Computed values

B3LYP-D4/C-PCM with 12 explicit outer waters predicts that [MoO2(C4H3O6)(OH)(H2O)]2- (solvent: water) (octahedral, singlet, ligand bound by 1 alcohol O and 1 carboxyl O, protonated at alcohol O; ligand, in any protonation state: L-tartrate) has a number of hydrogen bonds donated to the solute by outer-shell water molecules of 9.
B3LYP-D4/C-PCM with 12 explicit outer waters gives the aqueous [MoO2(C4H4O6)(OH)(H2O)]⁻ ion (octahedral, singlet, ligand bound by 1 alcohol O and 1 carboxyl O, protonated at alcohol O and carboxyl O; ligand, in any protonation state: L-tartrate) a number of hydrogen bonds donated to the solute by outer-shell water molecules of 8.